* rhombohedral Re₆Se₇I₄ (R3c, no. 161), F replacing I, site 18b, x/a = 0.07, y/b = 0.4, z/c = 0.95: DD-RSH-CAM (0/-) acceptor level above the valence band 2.33 eV, (0/-) acceptor level below the conduction band 0.55 eV